DFT results

Formula  System  Functional  Remark  Vertical PL energy, conduction band electron captured by the defect at q = +2 [eV]  Vertical excitation energy from the defect level to the CBM, initial charge state +1 [eV]  E_abs for hole photoemission to the valence band from q = +2 (vertical) [eV]
Si (elemental silicon)  S substitutional paired with a Pt substitutional, total magnetization (μB): 0 for q = +2, 1 for q = +1  DFT-r2SCAN  such energies were too low in their lab check  0.58  0.75  0.19